Computed values

Crystal & Symmetry & System & Method & Remark & Surface energy per unit area [J/m^2] \\
\hline
La2CuAl6Si4 & R-3m & (10-11) surface, 3.6 Å film & r²SCAN & - & 1.16 \\
magnesium beryllium tin arsenide (MgBeSn$_{2}$As$_{4}$) & I$\bar{4}$ & (100) surface, thickness t = 11.6 Å & GGA-PBEsol & - & 0.76 \\
intermetallic Zr$_{4}$PtGa (101) surface & P4/mcc & thickness t = 4.2 Å & AM05 & doubtful: it includes the strain energy of another functional's geometry & 1.95 \\
intermetallic Hf$_{3}$TiIn (001) surface & Cmcm & thickness t = 8.7 Å & GAM & doubtful: it includes the strain energy of another functional's geometry & 1.98 \\
KCrO2 & P63/mmc & (11-20) surface, 6.1 Å film & GGA-PBEsol & not the ground state & 0.98 \\
CoCuIn3 & P3m1 & (11-20) surface, 6.6 Å film & r²SCAN & - & 1.00 \\
Ni$_{3}$Ti$_{3}$Ge$_{2}$Si (10$\bar{1}$0) surface & P$\bar{6}$2m & thickness t = 16.0 Å & HSE12s & doubtful: it includes the strain energy of another functional's geometry & 2.46 \\
Nb5Te & Cmmm & (010) surface, 6.9 Å film & PET-OMat-S (machine-learned potential) & - & 2.63 \\
intermetallic Ti$_{2}$Ni$_{2}$Al (100) surface & P4/mbm & thickness t = 6.7 Å & HSE06 & doubtful: it includes the strain energy of another functional's geometry & 2.48 \\
Ta2Nb3Ru & Cmmm & (010) surface, 6.8 Å film & GGA-PBEsol & - & 2.64 \\
intermetallic NiAl$_{2}$ (100) surface & I4/mmm & thickness t = 4.0 Å & mBEEF & doubtful: it includes the strain energy of another functional's geometry & 1.58 \\
intermetallic TiIrPdCu (110) surface & F$\bar{4}$3m & thickness t = 10.7 Å & SevenNet-l3i5 (machine-learned potential) & - & 1.35 \\
titanium molybdenum silicide (Ti$_{2}$Mo$_{3}$Si$_{4}$) & P2$_{1}$/c & (100) surface, thickness t = 12.3 Å & HSE12s+SOC & doubtful: it includes the strain energy of another functional's geometry & 2.01 \\
intermetallic Mg$_{6}$RhAg (100) surface & I4/mmm & thickness t = 11.4 Å & r²SCAN+SOC & doubtful: it includes the strain energy of another functional's geometry & 0.99 \\
intermetallic Sc$_{4}$ZrNi$_{5}$ (101) surface & P4/mmm & thickness t = 9.2 Å & MACE-MPA-0 (machine-learned potential) & - & 1.61 \\
yttrium hexaboride (110) surface & Pm$\bar{3}$m & thickness t = 11.5 Å & GGA-PBEsol & - & 2.93 \\
cesium palladium sulfide (Cs$_{2}$PdS$_{2}$) & Immm & (010) surface, thickness t = 7.4 Å & HSE06 & - & 0.39 \\
K2PbSnAs2 & P3m1 & (11-20) surface, 10.5 Å film & rev-vdW-DF2 & doubtful: it includes the strain energy of another functional's geometry & 0.52 \\
AlB$_{3}$N$_{4}$ (11$\bar{2}$0) surface & R3m & thickness t = 5.4 Å & BEEF-vdW & doubtful: it includes the strain energy of another functional's geometry & 0.41 \\
lithium thallium zinc selenide (LiTlZnSe$_{2}$) & C2/m & (010) surface, thickness t = 6.2 Å & HSE06 & - & 0.32 \\
Ag2Cu3In & Cm & (010) surface, 9.1 Å film & optB88-vdW & doubtful: it includes the strain energy of another functional's geometry & 1.34 \\
Pb$_{6}$Se$_{5}$Te (10$\bar{1}$0) surface & P$\bar{3}$m1 & thickness t = 7.5 Å & rSCAN & doubtful: it includes the strain energy of another functional's geometry & 0.38 \\
Ir3InAl2 & P4/mmm & (110) surface, 6.3 Å film & MS1 & doubtful: it includes the strain energy of another functional's geometry & 2.18 \\
Au2CuIn & I4/mmm & (100) surface, 6.3 Å film & BEEF-vdW & doubtful: it includes the strain energy of another functional's geometry & 0.67 \\